compound & case & theory & remark & result \\
\hline
amorphous oxide of In and Zn in the atomic ratio 2:1 & O atom (bonded to 3 In and 1 Zn; 2.88 Å from the defect) at an O vacancy holding one H (charge +1; as H on metal; the missing O was bonded to 2 In and 2 Zn; nearest metals Zn at 2.2 Å, Zn at 2.3 Å, In at 2.3 Å, In at 2.6 Å and In at 3.0 Å) & HSE06 on r2SCAN geometries & such values missed their lab check; a learned potential made the glass & ¹⁷O quadrupolar coupling constant C_Q -3.90 MHz \\
amorphous In-Ga-Zn-O (In:Ga:Zn = 2:1:3) & O atom (bonded to 1 In, 1 Ga and 2 Zn; to 1 Ga and 2 Zn without the defect; 3.08 Å from the defect) at an O vacancy (charge 0; the missing O was bonded to 1 Ga and 2 Zn; nearest metals Ga at 1.4 Å, Zn at 1.5 Å, Zn at 2.1 Å, Zn at 3.1 Å and In at 3.5 Å) & HSE06 on r2SCAN geometries & such values missed their lab check; a learned potential made the glass & ¹⁷O quadrupolar coupling constant C_Q 3.63 MHz \\
amorphous oxide of In and Ga in the atomic ratio 1:2 & O atom (bonded to 2 In and 1 Ga; 3.04 Å from the defect) at an O vacancy holding two H (charge +2; as one H on metal and a hydroxyl; the missing O was bonded to 2 In and 1 Ga; nearest metals Ga at 1.9 Å, In at 2.7 Å, Ga at 3.0 Å, Ga at 3.2 Å and In at 3.4 Å) & HSE06 on r2SCAN geometries & such values missed their lab check; a learned potential made the glass & ¹⁷O quadrupolar coupling constant C_Q 6.17 MHz \\
amorphous In-Ga-Zn-O (In:Ga:Zn = 2:3:1) & O atom (bonded to 3 In and 1 Ga; 3.90 Å from the defect) at an O vacancy holding two H (charge +2; as one H on metal and a hydroxyl; the missing O was bonded to 2 In and 1 Ga; nearest metals Ga at 1.8 Å, In at 2.1 Å, In at 2.5 Å, Ga at 2.9 Å and Zn at 3.1 Å) & DFT-r2SCAN & such values missed their lab check; a learned potential made the glass & ¹⁷O quadrupolar coupling constant C_Q -1.02 MHz; quadrupole asymmetry parameter η 0.33 \\